First-principles data

tetragonal Ti5Si4(001) grown on hexagonal AuSn(10-11) / r2SCAN+rVV10 (remark: the work of separation and contact potential missed their lab checks) / contact potential difference: -0.77 eV
P63/mmc Nb4AlC3(0001) on P-62m TaN(11-20) / r2SCAN+rVV10 / contact potential difference: -0.50 eV
Cmcm TiSi2(010) on Fd-3m TiW(100) [bcc (100)] / r2SCAN+rVV10 (remark: the work of separation and contact potential missed their lab checks) / contact potential difference: 1.08 eV
Pm-3m HfIr3(100) on P63mc MoN(10-10) / r2SCAN+rVV10 (remark: the work of separation and contact potential missed their lab checks) / contact potential difference: 0.35 eV